First-principles data

Sr2DyRuO6 (P21/c) was studied in r2SCAN (remark: 4f moments left out), where its net magnetization equals 0.00 μ_B/atom. Within HSEsol, Bi4O4Se3 (Amm2) is found to have a net magnetization of 0.00 μ_B/atom. Within r2SCAN, KAsClF3 (Pbca) is found to have a net magnetization of 0.00 μ_B/atom. Within r2SCAN+rVV10, AsSe2 (C2) is found to have a net magnetization of 0.00 μ_B/atom. Co16FeGe7O32 (P-43m) was studied in r2SCAN, where its net magnetization equals 0.79 μ_B/atom. Within r2SCAN, Al3Cu2Na (P6/mmm) is found to have a net magnetization of 0.00 μ_B/atom. Within r2SCAN, Al2Mn3Ge (C2/m) is found to have a net magnetization of 0.00 μ_B/atom. Within r2SCAN, Ta11LiSi24 (C2) is found to have a net magnetization of 0.00 μ_B/atom. Mg3Fe4V6O24 (P-1) was studied in r2SCAN, where its net magnetization equals 0.00 μ_B/atom. Zn3Hf2 (Cmcm) was studied in r2SCAN, where its net magnetization equals 0.00 μ_B/atom. SnSc3N2 (P63/mmc) was studied in r2SCAN+rVV10, where its net magnetization equals 0.00 μ_B/atom. Within r2SCAN, Bi4ZnPu2 (P-4m2) is found to have a net magnetization of 0.00 μ_B/atom. ScYSrTe4 (P2/m) was studied in HSE06, where its net magnetization equals 0.00 μ_B/atom. Ni2Er7Te2 (Imm2) was studied in r2SCAN+rVV10 (remark: 4f moments left out; the magnetic order is undecided), where its net magnetization equals 0.03 μ_B/atom. Within r2SCAN, Sn11AgO24 (P2/m) is found to have a net magnetization of 0.00 μ_B/atom. Within r2SCAN, Ag32ZrSc31 (Im-3m) (remark: the magnetic order is undecided) is found to have a net magnetization of 0.00 μ_B/atom.